First-principles data

SrFeO₄ in I4₁/a | r2SCAN | total magnetic moment per atom 0.00 μ_B/atom
SrZnBiH in P4/nmm | r2SCAN+rVV10 | total magnetic moment per atom 0.00 μ_B/atom
ordered Cd₀.₁₂₅Zn₀.₈₇₅Se in F4̄3m | HSE06 | total magnetic moment per atom 0.00 μ_B/atom
Th₅As₄Te in C2/m | r2SCAN+rVV10 | total magnetic moment per atom 0.00 μ_B/atom
ordered PbSe₀.₅S₀.₅ in R3̄m | r2SCAN+rVV10 | total magnetic moment per atom 0.00 μ_B/atom
YAuAl₂ in Cmcm | r2SCAN | total magnetic moment per atom 0.00 μ_B/atom
AgInSnSe₄ in I4̄ | HSE06+D3 | total magnetic moment per atom 0.00 μ_B/atom
CuMg₅O₆ in C2/m | r2SCAN+U | total magnetic moment per atom 0.00 μ_B/atom
InCr₃Tc₂Se₈ in R3̄m | r2SCAN | total magnetic moment per atom 0.00 μ_B/atom
CaRu₂Ge₂ in I4/mmm | r2SCAN | total magnetic moment per atom 0.00 μ_B/atom
Co₂₄Pt₅ in I4̄3m | PBEsol | total magnetic moment per atom 1.45 μ_B/atom
LiGe₂N₃ in Cmc2₁ | HSE06 | total magnetic moment per atom 0.00 μ_B/atom
Yb₃Sn₅ in Cmcm | r2SCAN | total magnetic moment per atom 0.00 μ_B/atom
AuCu3-type ScIn3 in Pm-3m | r2SCAN+rVV10 | total magnetic moment per atom 0.00 μ_B/atom
Sr₄IrO₆ in R3̄c | r2SCAN (remark: the magnetic order is undecided) | total magnetic moment per atom 0.09 μ_B/atom
Mg₂Pd₃Sb₄ in I4/mmm | r2SCAN | total magnetic moment per atom 0.00 μ_B/atom